Mg3 Se2 Te1 (P3m1, trigonal), -0.75% (0001) biaxial strain | WC | energy relative to the unstrained cell 0.710 meV/atom | mean in-plane stress, positive in tension -0.533 GPa
ordered Hf0.25Ti0.75O2 (Cmmm, orthorhombic) | GFN1-xTB (tight binding) | volume 9.7 Å³/atom